First-principles data

[r2SCAN+rVV10] a-Ta₃N₅, one Ar atom, at rest in the lowest-energy site of one cell, centered 2.82 Å from the nearest atom of the pristine glass, shortest contact Ar–N 2.90 Å (remark: a learned potential made the glass): Bader charge of Ar = -0.03 e, largest displacement of an atom of the glass = 0.08 Å, strain energy of the glass = 0.05 eV
[r²SCAN] one argon atom introduced into the amorphous MoN structure, in one cell, at the most stable site, with nearby atoms Mo 2.82, Mo 2.86, N 2.92, N 2.96, N 3.10, N 3.21, N 3.23, Mo 3.31, Mo 3.35, Mo 3.39, Mo 3.43 Å away (remark: a most stable site has a host atom moved to another place, and a lower one may have been missed; a learned potential made the glass): Bader charge of Ar = -0.06 e, rough partial volume of Ar = 17.2 Å³, largest displacement of a host atom (one of N) = 3.03 Å
[r²SCAN] TaN [P-62m], interstitial Ar, most stable site, Ar next to 4 Ta and 6 N: Bader charge of Ar = -0.24 e, Bader volume of Ar = 11.0 Å³
[r2SCAN+rVV10] a-CaMgSi₂O₆, one Ar atom, at rest in the lowest-energy site of one cell, centered 1.71 Å from the nearest atom of the pristine glass, shortest contact Ar–O 2.68 Å (remark: a learned potential made the glass; bonds of the glass change): Bader charge of Ar = -0.02 e, largest displacement of an atom of the glass = 2.11 Å, strain energy of the glass = 0.48 eV, strain energy that stays once the gas is removed = 0.04 eV
[r²SCAN] tetragonal TiAl₃ (titanium trialuminide) [I4/mmm], argon interstitial defect (Arᵢ), most stable configuration, Ar on the site of a displaced Al atom, 4 Ti and 8 Al neighboring Ar, host Al left off lattice positions: Bader charge of Ar = -0.32 e, Bader volume of Ar = 16.8 Å³
[r²SCAN] cubic Ni₃Si (trinickel silicide) [Pm3̄m], interstitial argon diffusion, Ar on a Si site with the Si atom pushed out at rest, highest saddle for 3D diffusion, Ar coordinated by 9 Ni and 4 Si, host Ni displaced from lattice sites: Bader charge of Ar = -0.20 e, Bader volume of Ar = 12.8 Å³